Calculated properties

compound	method	CBO (top layer − the bottom layer) [eV]
Mo0.25W0.75Se2/antimony telluride van der Waals heterostructure	r²SCAN+rVV10 with HSE06 band edges	0.831